DFT results

| crystal | symmetry | case | functional | substitutional energy [eV] |
|---|---|---|---|---|
| InAl3B4As8 | Cm | S substituting for As (site 6 of 8), 1 in 24 | HSE06 | 1.14 |